Computed values

Compound & Space group & Functional & Result \\
\hline
AgZr2Sc3 & P4/mmm, tetragonal & r²SCAN & bare Drude plasma energy 3.36 eV; minimum principal-axis bare plasma energy ħω_p,min 2.75 eV; lowest-energy plasmon 13.75 eV; LSPR quality factor −ε′/ε″ (λ = 633 nm) 0.23; fraction of incident sunlight absorbed by an opaque specimen 39 %; visible light transmittance of a 10 nm film 27 % \\
Ga2PtMgCa & Imm2, orthorhombic & r²SCAN & bare Drude plasma energy 5.82 eV; minimum principal-axis bare plasma energy ħω_p,min 5.14 eV; lowest-energy plasmon 12.35 eV; LSPR quality factor −ε′/ε″ (λ = 633 nm) 0.51; fraction of incident sunlight absorbed by an opaque specimen 33 %; visible light transmittance of a 10 nm film 28 % \\
PbAg2Cs3Br9 & P-3m1, trigonal & r²SCAN+rVV10 & bare Drude plasma energy 1.81 eV; minimum principal-axis bare plasma energy ħω_p,min 1.66 eV; lowest-energy plasmon 1.64 eV; width of the transparent region above the plasmon frequency 0.00 eV; fraction of incident sunlight absorbed by an opaque specimen 76 %; visible light transmittance of a 10 nm film 88 % \\
Rh4AsP & R-3m & r²SCAN & bare Drude plasma energy 6.23 eV; minimum principal-axis bare plasma energy ħω_p,min 5.96 eV; lowest-energy plasmon 22.09 eV; fraction of incident sunlight absorbed by an opaque specimen 41 %; visible light transmittance of a 10 nm film 26 %; hyperbolic bandwidth 0.00 eV \\
Pd9Al2Te & P4/mmm & r²SCAN & bare Drude plasma energy 2.94 eV; minimum principal-axis bare plasma energy ħω_p,min 2.67 eV; LSPR quality factor −ε′/ε″ (λ = 633 nm) 0.16; fraction of incident sunlight absorbed by an opaque specimen 37 %; visible light transmittance of a 10 nm film 17 %; hyperbolic bandwidth 0.00 eV \\
Ba2Pt4In3Sb & P-4m2 & r²SCAN & bare Drude plasma energy 3.80 eV; minimum principal-axis bare plasma energy ħω_p,min 2.09 eV; lowest-energy plasmon 10.65 eV; LSPR quality factor −ε′/ε″ (λ = 633 nm) 0.67; fraction of incident sunlight absorbed by an opaque specimen 38 %; visible light transmittance of a 10 nm film 36 % \\
SnTi3O & Cmcm, orthorhombic & r²SCAN & bare Drude plasma energy 3.25 eV; minimum principal-axis bare plasma energy ħω_p,min 2.51 eV; lowest-energy plasmon 16.14 eV; LSPR quality factor −ε′/ε″ (λ = 633 nm) 0.04; fraction of incident sunlight absorbed by an opaque specimen 43 %; visible light transmittance of a 10 nm film 26 % \\
PtIr4Ca2B4 & Fmmm, orthorhombic & r²SCAN & bare Drude plasma energy 2.17 eV; minimum principal-axis bare plasma energy ħω_p,min 1.60 eV; lowest-energy plasmon 16.37 eV; fraction of incident sunlight absorbed by an opaque specimen 49 %; visible light transmittance of a 10 nm film 24 %; hyperbolic bandwidth 0.02 eV \\